Computed values

| Crystal | Space group | System | Theory | Remark | Result |
|---|---|---|---|---|---|
| Si(100)-(2×1):H with H–Si–Si–H dimers | - | reacted 3-hexyne (inserted into a surface Si-Si bond), coverage 0.85 per nm² | r²SCAN on r²SCAN+rVV10 geometries | other products may be lower | ΔE$_{vac}$ (adsorbate-covered minus adsorbate-free surface) -0.43 eV |
| Sc substituting for Al at the coincidence interface of Al3Sc(111) with two sheets of graphene | - | one antisite atom per 0.87 nm², matched at 3:16 surface cells, rotated by 30°, graphene strained by 1.8% and 1.8% | RPBE+D4 | the same calculation in r2SCAN missed its lab check; an idealized interface, with no sites tried inside the graphene | negative of the Rice–Wang embrittling potency for an antisite atom on the Al$_3$Sc fracture surface 0.21 eV |
| InGaZnO$_4$ in a low-density amorphous state at 4.75 g/cm³ | - | O atom (neighbours Ga at 1.84 Å (which has 4 O), Zn at 1.89 Å (3 O), In at 2.09 Å (4 O); 2.82 Å from the defect) at an O vacancy (charge +2; the missing O was bonded to 1 In, 1 Ga and 1 Zn; nearest metals In at 2.3 Å, Zn at 2.4 Å, Ga at 2.7 Å, Zn at 2.9 Å and Zn at 3.5 Å) | LAK ΔSCF on r²SCAN geometries | not checked against measurements; a learned potential made the glass; includes a lasting rearrangement of the glass; without the cell's charged background, about 0.2 eV higher per unit of positive charge | O 1s chemical shift in binding energy, referenced to the average of all O sites in the defect-free film 0.98 eV |
| pristine NiAl(110) | - | C atom (in CH3; bonded to 3 H, and to Al and 2 Ni of the surface) of reacted ZnMe2 (split into CH3Zn (on Al and Ni) and CH3 (on Al and Ni)), coverage 1.08 per nm² | PBEsol ΔSCF on r²SCAN+rVV10 geometries | not checked against measurements; other products may be lower | core-level C 1s binding-energy shift (relative to C bonded to 3 H and Zn in gaseous ZnMe2, after adding the adsorbate-free surface's work function) -0.72 eV |
| clean (0001) surface of the β polymorph of Si$_3$N$_4$ | - | band of the N-C stretch of CH2 bonded to C and N (mixed with the rock of CH3 bonded to C; the 3rd highest in wavenumber of 3 such; one mode per cell) at the reacting site after the step Hf(NEtMe)4 → Hf(NEtMe)3* + NEtMe*, 1.5 nm² cell | DFT-PBEsol | such values missed their lab check in r2SCAN+rVV10; the product may have lower forms | harmonic frequency 816 1/cm |
| clean (10-10)-oriented slab of wurtzite ZnO | - | reaction Zn(CH3COO)2* + 2 H* (on O) → Zn vacancy holding 2 H + Zn(CH3COO)2(g) at a top Zn atom (originally bonded to 3 O), 1.34 nm² cell | rev-vdW-DF2//r²SCAN+rVV10 | not checked against measurements; a state may be metastable | desorption energy of the volatile etch product 3.13 eV |
| GaN:B (16.7 cat%), layered hexagonal structure with the layers fixed flat | - | clamped to the wurtzite phase's (0001) plane at +3% biaxial strain, one quasi-random Ga40B8N48 cell | r²SCAN+rVV10 | not checked against measurements | ΔE relative to the wurtzite film 364.1 meV per formula unit |
| monoclinic HfO$_2$ | P2$_1$/c | interstitial boron atom, charge +1, C1 symmetry | DFT (r2SCAN) | - | average distance between the defect B atom and 2 neighboring O atoms 1.418 Å; net integrated spin magnetization 0 Bohr magnetons |
| a-HfO$_2$/a-Al$_2$O$_3$ interface with a nearby oxygen vacancy | - | 1.7 Å into the amorphous HfO2 from interface 2, at a site bonded to 1 Al + 2 Hf, Fermi level at the VBM of amorphous HfO2, against O2 molecules | hybrid DFT (HSE06) | one site in one model; not converged with the cell's size; not checked against measurements | ΔE$_f$, charge state -1 11.40 eV |
| gas-phase reaction SnH3Br → SnH2 + HBr | - | - | PBE0-D3(BJ) | not checked against measurements; the saddle lies below the separated products | Δ‡H at 298 K (one step) 177.8 kJ mol⁻¹; entropy change from reactants to transition state at 298 K and 1 bar, one step 14 J/(mol K) |
| the aqueous half-reaction [Co(C5H7O2)(H2O)4]²⁺ + e⁻ ⇌ [Co(C5H7O2)(H2O)4]⁺ | - | ligand, in any protonation state: acetylacetonate | ωB97M-V/C-PCM//B3LYP-D4 with no outer waters and a literature proton hydration energy | the same calculation in ωB97M-V/SMD missed its lab check; a ligand is largely a radical, so the oxidation state is only formal | standard reduction potential on the SHE scale 1.78 V |
| H at an interstitial site in amorphous Ga-Zn oxide (Ga:Zn = 1:2 at. ratio) | - | mean over samples, Fermi level at the conduction band minimum, against ½H2 | HSE06 (relaxed in HSE06) | a learned potential made the glass; not checked against measurements | formation energy at the most stable site in charge state +1 -0.71 eV; energy of formation at the most favourable site (charge -1, only the hydride included at -1) 0.08 eV |
| Cu/1T-HfS$_2$ monolayer with one upper-face S monovacancy (one Cu atom, no substrate) | - | where it lands from above, in a periodic sheet of 47 atoms | r²SCAN+rVV10 | the spin state depends on the k-mesh | absolute HOMO level on the vacuum scale, atom side -5.02 eV; bottom empty electronic level, measured from the vacuum level on the side where the atom sits -4.90 eV |
| gas-phase dissociative electron attachment e⁻ + AlEt → Al⁻ + C2H5 | - | - | ωB97M-V//ωB97X-D3(BJ) | not checked against measurements | thermodynamic threshold energy at 0 K 2.50 eV |
| GaAs | - | tantalum incorporated on the gallium sublattice, neutral, 2 unpaired electrons, 1e20 defects/cm³ | HSE06 (partly with r²SCAN force constants) + T-matrix and Boltzmann transport | the same calculation in r2SCAN missed its lab check; leaves out scattering by the defect's spin or reorientation; from a small supercell, whose images affect the defect strongly | average phonon-defect relaxation rate 1/τ at 0.5 THz, mass mismatch only 0.029 ns⁻¹; average phonon-defect relaxation rate 1/τ at 1 THz, mass mismatch only 0.74 ns⁻¹; average phonon-defect relaxation rate 1/τ at 1.5 THz, mass mismatch only 12 ns⁻¹; average phonon-defect relaxation rate 1/τ at 2 THz, mass mismatch only 65 ns⁻¹; average phonon-defect relaxation rate 1/τ at 3 THz, mass mismatch only 23 ns⁻¹; average phonon-defect relaxation rate 1/τ at 4 THz, mass mismatch only 6.7 ns⁻¹ |
| gaseous WClBr | - | name: bromochlorotungsten | ωB97M-V//ωB97X-D3(BJ) | a ground state's spin is unsure | cation relaxation energy (E$_{relaxed}$ − E$_{neutral}$ geometry) -0.25 eV |
| bare Cu(111) | - | N atom (in C4H13AlN; bonded to 3 C and Al) of reacted AlH3(NEtMe2) (split into C4H13AlN (on Cu) and H (on Cu)), coverage 1.14 per nm² | RPBE ΔSCF on r²SCAN+rVV10 geometries | not checked against measurements; other products may be lower; the hole is probably overscreened in this small cell | core-level N 1s binding-energy shift (relative to N bonded to 3 C and Al in gaseous AlH3(NEtMe2), after adding the adsorbate-free surface's work function) -0.42 eV |
| ZnEt2 adsorbed on Ru(0001), with a quarter layer of O in hcp hollows (2×2) | - | coverage 0.57 per nm², reacted: split into ZnC2H5 (on Ru) and C2H5 (on Ru), 1 Zn-C bond opened | r²SCAN+rVV10 | not checked against measurements; other products may be lower | reactive adsorption energy relative to the gas-phase molecule (negative = exothermic) -2.17 eV |
| (001) ZrAl$_3$ surface | I4/mmm | outer planes as cut: Al2/Zr/Al/Al2 at depths of 0.0/2.1/2.2/4.3 Å, axes: 4.0 × 4.0 × 17.3 Å | rev-vdW-DF2 | not checked against measurements | E$_{surf}$ (at mid-range chemical potentials) 1.62 J/m^2; E$_{surf}$ (Al-poor limit) 1.80 J/m^2; E$_{surf}$ (Al-rich limit) 1.43 J/m^2 |
| the reaction HCO* → CO* + H* on Ru/Si-terminated CsCl-type RuSi(110) | - | - | harmonic transition-state theory on rev-vdW-DF2 | this method missed its lab check on barriers; the saddle is mainly another motion than the bond's breaking | lg(k$_{fwd}$/s⁻¹) at 200 °C 10.0; lg(k$_{fwd}$/s⁻¹) at 300 °C 10.7; lg(k$_{fwd}$/s⁻¹) at 400 °C 11.2; log10 of the reverse rate constant in s⁻¹ at 300 °C, per site at unit coverages 0.5 |
| (101)-oriented α-cristobalite SiO$_2$ with a single-silanol surface concentration of 4.9 × 10¹⁴ cm⁻² | - | C atom (in C2H4O; bonded to 3 H and C) of reacted MeCHO (turned into C2H5O2 (with OH from the slab, on Si)), coverage 0.61 per nm² | r²SCAN ΔSCF on r²SCAN+rVV10 geometries | its lab check passed, but had no case like this; other products may be lower | C 1s BE (vs. E$_{vac}$ of the adsorbate-free surface, one-point calibration to experiment) 290.60 eV |
| pristine (110) facet of Mo | - | ordered monolayer of the thiol C6H5F9S (R-SH → RS* + ½ H2, R = 1H,1H,2H,2H-perfluorohexyl), 3.58 molecules per nm², 1 per cell | r²SCAN+rVV10 on rev-vdW-DF2 geometries | this kind of calculation missed its lab check; such changes were mostly too negative | Φ$_{coated}$ − Φ$_{uncoated}$ 0.02 eV |
| bare W(110) | - | reaction SiH(NMe2)3 → Si(NMe2)3* + H* (SiH(NMe2)3 = tris(dimethylamino)silane) at a full inhibitor layer of aniline (bound by aniline → C6H6N* + ½ H2; 2.0 per nm²), 1.48 nm² cell, gas at 10 Pa | transition-state theory on r²SCAN+rVV10 | not checked against measurements; assumes that the H is carried off; its electronic state is in doubt; with estimated vibrations | log10 of the net rate per site in s⁻¹ at 150 °C, ignoring competing reactions 0.9; log10 of the net rate per site in s⁻¹ at 250 °C, ignoring competing reactions -0.1; log10 of the net rate per site in s⁻¹ at 350 °C, ignoring competing reactions -0.7 |
| amorphous GaZnO_x (Ga/Zn = 1/1) | - | Zn atom (neighbours O at 1.88, 1.99 and 2.38 Å; nearest metal Ga at 3.11 Å; 1.89 Å from the defect) with the most spin in its sphere at an O vacancy (charge +1; the missing O was bonded to 1 Ga and 3 Zn; nearest metals Zn at 1.9 Å, Zn at 2.0 Å, Zn at 2.1 Å, Ga at 2.1 Å and Ga at 3.2 Å) | HSE06 on r²SCAN geometries | a learned potential made the glass; this form is never the stable one in HSE06 | s-like net spin within the atom's PAW radius 0.083 electrons; l = 1 projected spin population in the atom's PAW augmentation sphere 0.051 electrons; n$_d$↑ − n$_d$↓ in the atom's PAW sphere 0.003 electrons |